crystal & system & method & remark & result \\
\hline
a-SiO2 (4.1 Si-CH3/nm²) & surface Si atom (bonded to 2 O and C, and to C of the adsorbate; 1.8 Å below the adsorbate-free surface's top heavy atom) beside reacted AlMe3 (split into C2H6Al (on O) and CH3 (on Si)), coverage 0.69 per nm² & HSE06 ΔSCF on r²SCAN+rVV10 geometries & its lab check passed, but had no case like this; one small patch, and a learned potential made the glass; other products may be lower & EB(Si 2p3/2) (adsorbate-free surface E_vac = 0, calibrated to one experimental line) 106.84 eV; Si 2p3/2 CLS relative to the substrate component -1.27 eV \\
gaseous WCp(CO) & name: carbonyl(cyclopentadienyl)tungsten & binary-encounter-Bethe (BEB) theory on Hartree-Fock orbitals with an ωB97M-V threshold & not checked against measurements; Hartree-Fock's electronic state may differ from DFT's; a ground state's spin is unsure & maximum of the total ionization cross section σ_ion(E) for electron collisions 18.3 Å²; electron impact energy at maximum σ_ion 74 eV \\
Mn segregated at the Σ5 (310)[001] symmetric tilt grain boundary in fcc Rh & one solute atom per 0.91 nm² & RPBE & only its sign in r2SCAN was checked against measurements & effect of solute on work of separation, per solute atom, Rice-Wang (positive = cohesion-enhancing, negative = embrittling), ground-state solute site on either fracture surface -0.23 eV \\
monolayer MoS2, after replacing 11.5 S per nm² by O & removal of one surface atom as MoO3(g), 1.40 nm² cell & r²SCAN+rVV10 & not checked against measurements; an upper bound & removal energy at the easiest site found, with any ligands taken from the surface 10.60 eV \\
a-SiO2 on a-InGaZnO4 & O atom (bonded to 1 H at 0.98 Å, 1 Ga at 1.85 Å and 1 In at 2.29 Å; bonded to the added H; 2.0 Å into the amorphous InGaZnO4 from the interface) at an O vacancy with added H (charge +3; 1.2 Å into the amorphous InGaZnO4 from the interface) in a stack & PBEsol ΔSCF on HSE06 geometries & atoms' shifts narrowly missed their lab check; one small model of the interface; includes a wider rearrangement of the stack; atoms move off their sites; the passivant doesn't stay bonded at the defect & O 1s BE shift vs. the same atom without the defect 1.90 eV; ΔEB^initial(O 1s) vs. the same atom without the defect 1.17 eV; ΔEB^final(O 1s), screening term only, vs. the same atom without the defect 0.73 eV \\
aqueous GeH(SiH3)F-SiH3 + HF2⁻ reaction (Ge–Si cleavage, SiGe cluster model) & 3 further explicit waters, etchant at 1 mol/L, associative path & PBE0-D3(BJ)/SMD//B3LYP-D4 & this method missed its lab check & Gibbs energy change ΔG for forming the prereaction complex from the separated reactants at 25 °C 26.3 kJ mol⁻¹; G_rel of the 1st TS (forming Ge–F bond, 25 °C, zero at separated reactants) 44.5 kJ mol⁻¹; ΔG of the first intermediate (adduct) vs. separated reactants at 25 °C 24.6 kJ mol⁻¹; Gibbs free energy of the second intermediate (bond cleaved, new group on the central atom) relative to the separated reactants at 25 °C 142.0 kJ mol⁻¹; free energy of TS3 with respect to the isolated reactants at 25 °C for Ge–F bond formation with 2 hydrogen transfers 146.3 kJ mol⁻¹; relative free energy of the product complex (PC) at 25 °C, with the sum of the isolated reactants set to zero 5.9 kJ mol⁻¹ \\
Hf0.5Zr0.5O2:Ca (Pca2₁, 3.12% cation-site substitution, 1.56% of O sites vacant for charge balance) & (111) film at -3% biaxial strain, one quasi-random Zr16Hf15CaO63 cell & r²SCAN+rVV10 & not checked against measurements & mean static dielectric constant at fixed strain 22.7; clamped out-of-plane dielectric constant of the film (static) 24.7; direction-averaged optical permittivity 4.85; clamped static relative permittivity along a (long axis) 18.8; εb at fixed strain (static) 22.6; κ along the polar axis c (static, fixed strain) 26.8 \\
isolated slab of 5 cation layers cleaved from bulk Fm-3m fluorite CeO2 parallel to (100) & bare & one-shot HSE06 on r²SCAN+rVV10 orbitals and geometries & this method missed its lab check; the k-mesh can miss a band edge & average bulk-referenced IP of the two surfaces 8.12 eV \\
gas-phase dissociative electron attachment e⁻ + IrCp(CO)(OH2) → Ir(CO)(OH2)⁻ + Cp & - & PBE0-D3(BJ)//ωB97X-D3(BJ) & not checked against measurements & Eth (thermochemical, 0 K) 1.94 eV \\
Si(111):H (1 H per topmost Si) & ordered monolayer of the alkene C12H7F17 (Si-H* + R-CH=CH2 → Si-CH2CH2R*, R = 1H,1H,2H,2H-perfluorodecyl) & BEEF-vdW on rev-vdW-DF2 geometries & this kind of calculation missed its lab check & coverage Γ of lowest E per molecule (tested at 2.23, 2.61 and 3.13) 3.13 molecules/nm² \\
S substituting for Si at the Σ9 (221)[1-10] symmetric tilt grain boundary in fluorite CoSi2 & 0.79 solute atoms per nm² & r²SCAN + Landauer transport & this method missed its lab check on pure metals' clean boundaries; may not be converged & solute-induced increase in specific grain boundary resistance -0.070 fΩ m²; RA product 1.91 fΩ m²; R̄ 60.8 %; area-normalized Landauer conductance 0.3187 ×10¹⁵ S/m² \\
amorphous indium zinc oxide with an atomic In:Zn ratio of 1:5 & Zn atom (neighbours O at 1.98, 1.99, 1.99 and 2.04 Å; nearest metal Zn at 2.71 Å; 2.05 Å from the defect) at an O vacancy (charge +2; the missing O was bonded to 4 Zn; nearest metals Zn at 1.7 Å, Zn at 2.1 Å, Zn at 2.9 Å, Zn at 2.9 Å and Zn at 3.0 Å) & LAK ΔSCF on r²SCAN geometries & not checked against measurements; a learned potential made the glass; without the cell's charged background, about 0.2 eV higher per unit of positive charge & Zn 2p chemical shift in binding energy, referenced to the average of all Zn sites in the defect-free film 0.08 eV \\